Computed values

Compound & Symmetry & System & Theory & Remark & ΔE (vs. R3m phase) [meV/atom] \\
\hline
boron monosulfide (BS) & Fm$\bar{3}$m & - & mBEEF & doubtful: it includes the strain energy of another functional's geometry & 1427 \\
chalcopyrite Ga$_{0.5}$Al$_{0.5}$As & - & - & PBEsol & - & 0.29 \\
SnHfO$_3$ & R3m & initial structure: R3c & MS0 & - & -0.67 \\
GeC & P42/mnm & - & MS-PBEl & - & 97.02 \\
niobium gallium carbide (Nb$_2$GaC) & R$\bar{3}$m & - & PET-OMAD-S (machine-learned potential) & - & 37.91 \\
ordered ZnS$_{0.5}$Se$_{0.5}$ & P$\bar{4}$m2 & - & PBEsol & - & -2.60 \\
germanium telluride (GeTe) & Pnma & - & PET-MAD-S 1.6 (machine-learned potential) & doubtful: it includes the strain energy of another functional's geometry & 13.85 \\
aluminum monotelluride (AlTe) & R$\bar{3}$m & - & HSE06+D3(BJ) & doubtful: it includes the strain energy of another functional's geometry & 2.66 \\
ordered MgS$_{0.5}$Te$_{0.5}$ & I$\bar{4}$2d & - & LDA & doubtful: it includes the strain energy of another functional's geometry & -40.24 \\
post-aragonite SrCO3 & Pmmn & - & LDA & doubtful: it includes the strain energy of another functional's geometry & 44.58 \\
ZnHOF & R3m & space group Cm before optimization & SOGGA11 & - & -0.07 \\
MgZnS2 & P-4m2 & - & WC & doubtful: it includes the strain energy of another functional's geometry & -3.90 \\
CdZnTe2 & P3m1 & - & MACE-MPA-0 (machine-learned potential) & - & 0.13 \\
GaAlP2 & P-4m2 & - & HSE06 & doubtful: it includes the strain energy of another functional's geometry & 1.00 \\
Mo$_2$GaC & P$\bar{6}$m2 & - & HSE03 & doubtful: it includes the strain energy of another functional's geometry & 77.11 \\
epsilon-indium monoselenide & - & - & PET-MAD-S 1.6 (machine-learned potential) & doubtful: it includes the strain energy of another functional's geometry & -0.10 \\